DFT results

Crystal, Symmetry, System, Method, Remark, Result
bixbyite indium oxide, Ia-3, "point defect La_In, C2-symmetric In site, charge +2, no free-carrier scattering, 1e20 defects/cm³", r²SCAN + T-matrix and Boltzmann transport, "this method missed its lab check on dopants that give free carriers; the defect's scattering is probably a little low; rough, as an atom is too loosely held to be harmonic", "avg. phonon-defect scattering rate (ΔIFC only, f = 0.5 THz) 1.4 ns⁻¹; avg. phonon-defect scattering rate (ΔIFC only, f = 1 THz) 57 ns⁻¹; avg. phonon-defect scattering rate (ΔIFC only, f = 1.5 THz) 160 ns⁻¹; avg. phonon-defect scattering rate (ΔIFC only, f = 2 THz) 96 ns⁻¹; avg. phonon-defect scattering rate (ΔIFC only, f = 3 THz) 120 ns⁻¹; avg. phonon-defect scattering rate (ΔIFC only, f = 4 THz) 98 ns⁻¹"
indium gallium zinc oxide (ZnInGaO₄), R3m, "point defect Sb_Zn, ordered model, charge +2, 1 unpaired electron, no free-carrier scattering, 1e20 defects/cm³", HSE06 (partly with r²SCAN force constants) + T-matrix and Boltzmann transport, "the same calculation in r2SCAN missed its lab check on dopants that give free carriers; the defect's scattering is probably a little low; leaves out scattering by the defect's spin or reorientation; the real, disordered material conducts heat much less well", "avg. phonon-defect scattering rate (ΔIFC only, f = 0.5 THz) 0.56 ns⁻¹; avg. phonon-defect scattering rate (ΔIFC only, f = 1 THz) 16 ns⁻¹; avg. phonon-defect scattering rate (ΔIFC only, f = 1.5 THz) 220 ns⁻¹; avg. phonon-defect scattering rate (ΔIFC only, f = 2 THz) 240 ns⁻¹; avg. phonon-defect scattering rate (ΔIFC only, f = 3 THz) 68 ns⁻¹; avg. phonon-defect scattering rate (ΔIFC only, f = 4 THz) 63 ns⁻¹"
4H-silicon carbide, -, "point defect Ba_C, 4H polytype, hexagonal (h) C site, charge +2, 2 unpaired electrons, no free-carrier scattering, 1e20 defects/cm³", r²SCAN + T-matrix and Boltzmann transport, this method missed its lab check on dopants that give free carriers; the defect's scattering is probably a little low; leaves out scattering by the defect's spin or reorientation, "avg. phonon-defect scattering rate (ΔIFC only, f = 2 THz) 0.36 ns⁻¹; avg. phonon-defect scattering rate (ΔIFC only, f = 3 THz) 2.2 ns⁻¹; avg. phonon-defect scattering rate (ΔIFC only, f = 4 THz) 9.7 ns⁻¹; avg. phonon-defect scattering rate (ΔIFC only, f = 6 THz) 200 ns⁻¹; avg. phonon-defect scattering rate (ΔIFC only, f = 8 THz) 160 ns⁻¹; avg. phonon-defect scattering rate (ΔIFC only, f = 12 THz) 160 ns⁻¹"
cubic diamond (carbon), -, "point defect Liᵢ, neutral, 1 unpaired electron, 1e20 defects/cm³", PBEsol (partly with r²SCAN force constants) + T-matrix and Boltzmann transport, "the same calculation in r2SCAN missed its lab check; leaves out scattering by the defect's spin or reorientation; from a small supercell, whose images affect the defect strongly", "avg. phonon-defect scattering rate (ΔIFC only, f = 4 THz) 0.16 ns⁻¹; avg. phonon-defect scattering rate (ΔIFC only, f = 6 THz) 0.88 ns⁻¹; avg. phonon-defect scattering rate (ΔIFC only, f = 8 THz) 3.3 ns⁻¹; avg. phonon-defect scattering rate (ΔIFC only, f = 12 THz) 26 ns⁻¹; avg. phonon-defect scattering rate (ΔIFC only, f = 16 THz) 81 ns⁻¹; avg. phonon-defect scattering rate (ΔIFC only, f = 24 THz) 84 ns⁻¹"